DFT results

With TASK, we obtain for Si substituting for C close to the interface between SiO2 and 4H-SiC(11-20) (at a depth of 2.0 Å in the 4H-SiC from interface 2, site bound to 4 Si) (remark: one site in one model; one charge is only metastable; the same calculation in HSE06 missed its lab check) a defect level (0/-1) above EV of 4H-SiC of 3.09 eV.